At the PET-MAD-S 1.6 (machine-learned potential) level, ScInN2 (space group R-3m) shows an incompressibility of 193 GPa.
According to PBE, an indium-for-cadmium substitution in B1 CdS (site fraction 1/16) (remark: doubtful: it includes the strain energy of another functional's geometry) has a substitutional energy of -0.18 eV.
At the r2SCAN+rVV10 level, a tin-for-antimony substitution (site 2 of 2) in GeSb2Te4 (space group R3m) (site fraction 1/8) shows a substitutional energy of -0.37 eV.
According to HSE06@PBE, Ga3Al2As2Sb3 (space group Cm) has a theoretical widest band gap in the vicinity of the Fermi level of 0.958 eV and a theoretical highest occupied to lowest unoccupied eigenvalue gap of 0.958 eV.
At the PBE level, a cobalt-for-iron substitution in FePd (space group R-3m) (site fraction 1/16) shows a density of states within about 0.4 eV of the Fermi energy of 0.959 states/eV per atom, a spin polarization near the Fermi level of -66.41 %, a total magnetic moment per cell of 50.67 Bohr magnetons and a maximum site-projected spin moment of 2.990 Bohr magnetons.
According to PBEsol, MgZnSiS4 (space group Imma) has a polycrystalline transverse sound velocity of 2.937 km s⁻¹ and a Debye temperature ΘD from the average sound velocity of 371.3 K.
According to r2SCAN+D3(BJ)-ATM, the (11-20) surface of ZrTaNb2N4 (space group P3m1) (7.5 Å film) has an electron work function of 3.96 eV.
According to PBEsol, a ZrNb3C2N2(11-20) slab (space group P3m1) (slab thickness = 4.6 Å) has a density of states within about 0.2 eV of the Fermi energy of 0.730 states/eV per atom.
At the r2SCAN level, a phosphorus-for-selenium substitution in a sheet of WSeTe (site fraction 1/12) shows a substitutional energy of 1.27 eV.
When SnO (P4/nmm) is measured, the electron affinity is 3.8 eV (printed film about 4 nm thick, UPS). At the HSE06@PBE level, a sheet of SnO (space group Pmn21) (3 layers) shows an EA of 3.03 eV.
At the PBE level, the (11-20) surface of α-Zr (space group P63/mmc) (9.7 Å film) shows an average nearest-neighbor distance ⟨dNN⟩ of 3.060 angstrom, a height difference between the highest and lowest nuclei in the film of 7.796 angstrom and a smallest interatomic separation of 3.042 angstrom.
According to PBE, Ge3Si8P (space group P1) (intermediate defect pair) has a shortest P–P distance of 3.757 angstrom.
According to PBEsol, a neutral lithium-on-magnesium antisite defect in Li3Mg3Hg2 (space group P-6m2) (24 atoms per supercell) has a mean outward relaxation of the nearest neighbours around the defect of -0.030 angstrom and a largest displacement of a host atom of 0.074 angstrom.
According to r2SCAN, Lu2TaNbO8 (space group Immm) has a heat of formation of -3.39 eV per atom.
At the LDA level, a neutral native cobalt interstitial in CoNi3Si8 (space group Pmmm) (24 atoms per supercell) shows a density of states within about 0.4 eV of the Fermi energy of 0.201 states/eV per atom.
At the PBEsol level, a (001) film of In (about 11 Å thick, with Cu for the outermost In) (remark: doubtful) shows a separation of the outermost nuclei along the surface normal of 6.482 angstrom.
At the PBE0 level, a neutral nitrogen-on-selenium antisite defect in ZnN2H4Se (space group P21) (32 atoms per supercell) (remark: doubtful) shows a theoretical widest band gap in the vicinity of the Fermi level of 2.403 eV.
At the LDA level, a sheet of Bi2InSbTe3Se3 (space group Cm) (2 layers) (remark: doubtful) shows an EA of 5.07 eV.
At the PBE+D3(BJ) level, an atomically thin sheet of SnSeTe (space group P3m1) (1L nanosheet) shows an average nearest-neighbor distance ⟨dNN⟩ of 2.818 angstrom, a separation of the outermost nuclei along the surface normal of 3.423 angstrom and a lattice parameter a of 3.936 angstrom.
According to r2SCAN, a sheet of Mo4ReS10 (space group Cm) (1 layer) has an electron work function of 4.40 eV.
At the PET-OMat-S (machine-learned potential) level, the (0001) surface of ilmenite-type MnNiO3 (space group R-3) (13.7 Å film) (remark: not the ground state) shows a surface energy of 0.90 J m-2.
In the lab, Ti (P63/mmc) shows a mean surface energy of 1.7 J/m². At the LDA level, an alpha-Ti(0001) slab (slab thickness = 18.6 Å) (remark: doubtful: it includes the strain energy of another functional's geometry) shows a surface energy of 2.17 J m-2.
Measurements on bulk Sb2Se3 (Pnma) find a smallest direct gap of 1.22 eV. At the PBE+D3 level, a sheet of Sb2Se3 (space group Pnma) (2 layers) shows a theoretical minimum vertical band gap of 0.871 eV.
At the PBEsol level, Si3Ge (space group P-4m2) shows a shear modulus (VRH average) of 59.46 GPa, a modulus of elasticity (Hill average) of 145.5 GPa, an elastic constant C11 of 175.1 GPa, an elastic constant C12 of 31.21 GPa, an elastic constant C13 of 57.66 GPa and an elastic constant C33 of 146.5 GPa.
According to PBE, a 4H-Ge(0001) slab (hydrogen-terminated film, 20.0 Å thick) has a slab thickness between the outermost non-H nuclei of 17.39 angstrom and a minimum pair distance r_min (H atoms omitted) of 2.479 angstrom.
At the r2SCAN+rVV10 level, SrScSi4 (space group I-4m2) (remark: doubtful: it includes the strain energy of another functional's geometry) shows a heat of formation of -0.37 eV per atom.
According to Stillinger-Weber (force field), Cd3HgTe2S2 (space group Cm) has a volume per atom of 29.1 A^3/atom.
At the r2SCAN level, a (010)-oriented film of PdNiGeSi (about 12 Å thick, orientation given in the ordered crystal's axes, with platinum in place of the outermost germanium) shows an electron work function of 4.94 eV.
At the PBEsol level, an AuO2(001) slab (space group I41/amd) (slab thickness = 4.7 Å) shows a density of states within about 0.2 eV of the Fermi energy of 1.732 states/eV per atom.
At the GFN1-xTB (tight binding) level, a bismuth-for-molybdenum substitution in WMoS3Se (space group P3m1) (11.1% Bi substitution) (remark: doubtful) shows a theoretical widest band gap in the vicinity of the Fermi level of 0.344 eV.
At the PBE+D3(BJ) level, As substituting for Se (next to 3 Ta) in TaMoSe4 (space group P-6m2) (1 in 16) shows a lattice parameter a of 3.349 angstrom, a unit cell dimension c of 12.63 angstrom, a doped-site bond distance d_avg, averaged over the 3 nearest neighbours of 2.587 angstrom and a ΔV/V (per-atom volumes) of -0.502 %.
At the LDA level, a neutral H interstitial in WC-type TaC (space group P-6m2) (36-atom cell) shows a density of states within about 0.4 eV of the Fermi energy of 0.660 states/eV per atom.